Calculated properties

P on Si's site with added H near the interface of nitrided SiO2 on the polar faces of 4H-SiC, 5.8 Å into 4H-SiC from interface 1, Si face (0001) of 4H-SiC against nitrided SiO$_{2}$ by DFT (r2SCAN) (remark: one site in one model; the passivant doesn't stay bonded at the defect; the same calculation in HSE06 missed its lab check) -> defect level (+2/0) above E$_{V}$ of 4H-SiC 0.97 eV